compound	symmetry	system	functional	result
Cs2Se	Fdd2	-	HSE06	theoretical minimum direct energy gap 3.06 eV
Tl3SbSe3	R3m	-	optB86b-vdW	mean atomic volume 31.3 Å^3/atom
IrK2O3	Immm	-	r2SCAN+rVV10	mean atomic volume 16.7 Å^3/atom
vacancy-ordered double perovskite Tl2ZrCl6	Fm-3m	-	HSEsol	heat of formation -1.63 eV per atom
SrS2O7	Pmn21	-	r2SCAN+rVV10	magnetic moment per atom 0.00 μ_B/atom
Zr2Li2As3	R-3m	nonmagnetic calculation	r2SCAN	density 5.26 g/cm³; cohesive energy of the solid 4.42 eV per atom; D(E_F) 0.27 per eV per atom
IrTeI	P3m1	-	r2SCAN+D4	density 8.76 g/cm³; energy relative to the most stable decomposition products 57 meV per atom
NaSbF6	Fm-3m	-	PBE	density 2.79 g/cm³; energy relative to the most stable decomposition products -190 meV per atom; cohesive energy of the solid 3.84 eV per atom
Al3Ni4Fe	Im-3m	-	PBE	G-modulus 79 GPa; Young's modulus 204 GPa
MnCl2F	C2/c	-	r2SCAN+U+rVV10	magnetic moment per atom 0.00 μ_B/atom
SrSb2	P21/m	-	r2SCAN+rVV10	G-modulus 21 GPa; Young's modulus 53 GPa
ReCrCs4P4	C2/m	-	r2SCAN+rVV10	density 4.58 g/cm³; cohesive energy of the solid 3.41 eV per atom; D(E_F) 0.461 per eV per atom